{"formula": "Ru (0001), bare", "case": "HfI4 adsorbed on a full inhibitor layer of acetic acid (bound by AcOH → C2H3O2* + ½ H2; 7.6 per nm²), 1.57 nm² cell", "xc": "rev-vdW-DF2//r2SCAN+rVV10", "remark": "not checked against measurements", "molecular adsorption energy (negative if bound) [eV]": -0.42}
{"formula": "amorphous Si3N4 with surface densities of 4.3 NH2 and 4.3 NH per nm²", "case": "(cyclopentadienyl)tris(dimethylamido)hafnium adsorbed on a full inhibitor layer of butanoic acid (bound by nPrCOOH + NH2* → C4H7O2* + NH3; 4.3 per nm²), 1.16 nm² cell", "xc": "ωB97M-V//r2SCAN+rVV10", "remark": "not checked against measurements; one patch of a glass that a learned potential made; the slab has a lower form", "molecular adsorption energy (negative if bound) [eV]": -1.02}
{"formula": "amorphous TiO2 surface with an OH density of 4.1 nm⁻²", "case": "dicarbonyl(cyclopentadienyl)(ethyl)ruthenium adsorbed, 1.46 nm² cell", "xc": "optB88-vdW//r2SCAN+rVV10", "remark": "not checked against measurements; one patch of a glass that a learned potential made", "molecular adsorption energy (negative if bound) [eV]": -1.16}
{"formula": "Si(100)-(2×1) with Cl-Si-Si-Cl surface dimers (one Cl per dimer atom)", "case": "B2H6 adsorbed, 1.18 nm² cell", "xc": "r2SCAN+rVV10", "remark": "not checked against measurements", "molecular adsorption energy (negative if bound) [eV]": -0.19}
{"formula": "clean C54-TiSi2(001)", "case": "HfCl4 adsorbed on a full inhibitor layer of butanal (bound by butanal → C4H7O* + H*; 3.8 per nm²), less one molecule per cell,, 1.57 nm² cell", "xc": "r2SCAN+rVV10", "remark": "not checked against measurements; the inhibitors move aside, over an unknown barrier; the slab has a lower form", "molecular adsorption energy (negative if bound) [eV]": -1.68}
{"formula": "amorphous HfO2 surface with an OH density of 6.7 nm⁻²", "case": "(cyclopentadienyl)tris(dimethylamido)hafnium adsorbed on a full inhibitor layer of pivalic acid (bound by tBuCOOH + OH* → C5H9O2* + H2O; 3.3 per nm²), less one molecule per cell,, 1.19 nm² cell", "xc": "ωB97M-V//r2SCAN+rVV10", "remark": "not checked against measurements; one patch of a glass that a learned potential made", "molecular adsorption energy (negative if bound) [eV]": -1.26}
{"formula": "hydroxylated monoclinic ZrO2(-111), with 4.5 bridging OH per nm²", "case": "tetrakis(dimethylamido)hafnium adsorbed on a full inhibitor layer of (dimethylamino)trimethylsilane (bound by SiMe3(NMe2) + H* → SiC3H9* + C2H7N; 3.0 per nm²), 1.33 nm² cell", "xc": "r2SCAN+rVV10", "remark": "not checked against measurements", "molecular adsorption energy (negative if bound) [eV]": -0.70}
{"formula": "amorphous Al2O3 surface with an OH density of 7.2 nm⁻²", "case": "MoO2Cl2 adsorbed on a full inhibitor layer of benzotriazole (bound by benzotriazole + OH* → C6H4N3* + H2O; 3.6 per nm²), less one molecule per cell,, 1.11 nm² cell", "xc": "rev-vdW-DF2//r2SCAN+rVV10", "remark": "not checked against measurements; includes a rearrangement of the surface; one patch of a glass that a learned potential made; the slab has a lower form", "molecular adsorption energy (negative if bound) [eV]": -1.19}
{"formula": "methylated a-SiO2 representing SiOCH, with surface densities of 2.8 nm⁻² for Si-CH3 and 1.4 nm⁻² for OH", "case": "(ethylcyclopentadienyl)(pyrrolyl)ruthenium adsorbed, 1.45 nm² cell", "xc": "ωB97M-V//r2SCAN+rVV10", "remark": "not checked against measurements; one patch of a glass that a learned potential made; the slab may have a lower form", "molecular adsorption energy (negative if bound) [eV]": -1.08}
{"formula": "Co (0001), bare", "case": "isopropoxodimethylaluminium adsorbed, 0.84 nm² cell", "xc": "optB88-vdW//r2SCAN+rVV10", "remark": "not checked against measurements", "molecular adsorption energy (negative if bound) [eV]": -1.69}
{"formula": "amorphous Ta2O5 with 4.7 OH per nm²", "case": "H2O adsorbed on a full inhibitor layer of aniline (bound by aniline + OH* → C6H6N* + H2O; 3.9 per nm²), 1.27 nm² cell", "xc": "ωB97M-V//r2SCAN+rVV10", "remark": "r2SCAN+rVV10 missed its lab check on layers' densities and losses; one patch of a glass that a learned potential made; the slab has a lower form", "molecular adsorption energy (negative if bound) [eV]": -0.86}
{"formula": "Cu (111), bare", "case": "(cyclopentadienyl)tris(dimethylamido)hafnium adsorbed on a full inhibitor layer of acetic acid (bound by AcOH → C2H3O2* + ½ H2; 6.7 per nm²), 1.48 nm² cell", "xc": "rev-vdW-DF2//r2SCAN+rVV10", "remark": "not checked against measurements", "molecular adsorption energy (negative if bound) [eV]": -0.50}
{"formula": "W (110), bare", "case": "Mo(CO)6 adsorbed on a full inhibitor layer of benzaldehyde (bound by benzaldehyde → C7H5O* + ½ H2; 2.0 per nm²), less one molecule per cell,, 1.48 nm² cell", "xc": "rev-vdW-DF2//r2SCAN+rVV10", "remark": "not checked against measurements; the adsorbed molecule has taken so much charge that it has all but reacted", "molecular adsorption energy (negative if bound) [eV]": -4.74}
{"formula": "Mo (110), bare", "case": "H2 adsorbed on a full inhibitor layer of 3-hexyne (bound by hexyne → C6H9* + ½ H2; 3.3 per nm²), 1.54 nm² cell", "xc": "RPBE//r2SCAN+rVV10", "remark": "r2SCAN+rVV10 missed its lab check on layers' densities and losses; the reference surface relaxed to a lower form", "molecular adsorption energy (negative if bound) [eV]": 0.21}
{"formula": "amorphous Si2N2O with surface coverages of 1.7 nm⁻² for NH2, 3.4 nm⁻² for OH and 3.4 nm⁻² for NH", "case": "PH3 adsorbed, 1.18 nm² cell", "xc": "r2SCAN+rVV10", "remark": "not checked against measurements; one patch of a glass that a learned potential made; the slab has a lower form", "molecular adsorption energy (negative if bound) [eV]": -0.34}
{"formula": "AlN(0001), with NH2 on three in four of the top Al atoms and NH3 on the rest, carrying the product of N-H* + Mo(NtBu)2(NMe2)2 → N-Mo(NtBu)2(NMe2)* + HNMe2", "case": "H2 adsorbed, 1.00 nm² cell", "xc": "ωB97M-V//r2SCAN+rVV10", "remark": "not checked against measurements; the polar slab has an unscreened field; the precursor's own reaction is doubtful", "molecular adsorption energy (negative if bound) [eV]": -0.14}